Calculated properties

gas-phase dissociative electron attachment e⁻ + ZnMe → Zn + CH3⁻
functional: ωB97M-V//ωB97X-D3(BJ)
remark: not checked against measurements
thermochemical threshold energy at 0 K: 0.59 eV

reaction CH2BrI(g) + e⁻ → CHBrI⁻(g) + H(g)
functional: r2SCAN-D4//ωB97X-D3(BJ)
remark: not checked against measurements
thermochemical threshold energy at 0 K: 2.19 eV

the gas-phase ion-pair formation e⁻ + Al(allyl)3 → Al(allyl)2⁺ + allyl⁻ + e⁻
functional: r2SCAN-D4//ωB97X-D3(BJ)
remark: not checked against measurements
thermochemical threshold energy at 0 K: 7.92 eV

gas-phase dissociative electron attachment e⁻ + Mn(allyl)2 → Mn(allyl) + allyl⁻
functional: ωB97M-V//ωB97X-D3(BJ)
remark: not checked against measurements; a ground state's spin is unsure
thermochemical threshold energy at 0 K: 1.75 eV

reaction GeBr3(g) + e⁻ → GeBr2⁺(g) + Br⁻(g) + e⁻
functional: PBE0-D3(BJ)//ωB97X-D3(BJ)
remark: not checked against measurements
thermochemical threshold energy at 0 K: 7.88 eV

ion-pair production in the gas phase (e + TaO(OH) → TaO⁺ + OH⁻ + e)
functional: CCSD(T)//ωB97X-D3(BJ)
remark: not checked against measurements
thermochemical threshold energy at 0 K: 11.20 eV

gas-phase dissociative electron attachment e⁻ + Rh(allyl)3 → Rh(allyl)2 + allyl⁻
functional: r2SCAN-D4//ωB97X-D3(BJ)
remark: not checked against measurements
thermochemical threshold energy at 0 K: 1.57 eV

gas-phase ion-pair formation e⁻ + AlH2(OMe) → AlH2⁺ + OCH3⁻ + e⁻
functional: PBE0-D3(BJ)//ωB97X-D3(BJ)
remark: not checked against measurements
thermochemical threshold energy at 0 K: 10.48 eV

the gas-phase ion-pair formation e⁻ + ZrO(OH)2 → ZrO(OH)⁺ + OH⁻ + e⁻
functional: B2GP-PLYP-D3(BJ)//ωB97X-D3(BJ)
remark: not checked against measurements
thermochemical threshold energy at 0 K: 10.16 eV

Mo(NH2)2⁻ formation through loss of neutral NH2 in DEA to gaseous Mo(NH2)3
functional: ωB97M-V//ωB97X-D3(BJ)
remark: not checked against measurements
thermochemical threshold energy at 0 K: 3.06 eV

RuF⁻ formation through loss of neutral CO in DEA to gaseous RuF(CO)
functional: ωB97M-V//ωB97X-D3(BJ)
remark: not checked against measurements
thermochemical threshold energy at 0 K: 0.55 eV

gas-phase dissociative ionization e⁻ + Hf(iPr)(OMe)3 → Hf(OMe)3 + iPr⁺ + 2 e⁻
functional: B2GP-PLYP-D3(BJ)//ωB97X-D3(BJ)
remark: not checked against measurements
thermochemical threshold energy at 0 K: 10.31 eV

gas-phase dissociative attachment (e + SiH3OO → SiH3⁻ + O2), parent molecule: silylperoxyl radical
functional: PBE0-D3(BJ)//ωB97X-D3(BJ)
remark: not checked against measurements
thermochemical threshold energy at 0 K: 0.54 eV

dissociative attachment process e + ClF2 → F⁻ + ClF in the gas phase
functional: B2GP-PLYP-D3(BJ)//ωB97X-D3(BJ)
remark: not checked against measurements
thermochemical threshold energy at 0 K: -2.66 eV

the gas-phase dissociative ionization e⁻ + In(allyl)2 → In(allyl) + allyl⁺ + 2 e⁻
functional: PBE0-D3(BJ)//ωB97X-D3(BJ)
remark: not checked against measurements; a structure keeps a stray imaginary mode
thermochemical threshold energy at 0 K: 8.49 eV

gas-phase dissociative ionization e⁻ + NMe2 → MeN=CH2 + H⁺ + 2 e⁻, parent molecule: dimethylaminyl radical
functional: B2GP-PLYP-D3(BJ)//ωB97X-D3(BJ)
remark: not checked against measurements
thermochemical threshold energy at 0 K: 14.97 eV